Calculated properties

- cubic Cs2CdVBr6 (Fm-3m, no. 225): r2SCAN+U+rVV10 largest spin moment within a sphere 2.60 μB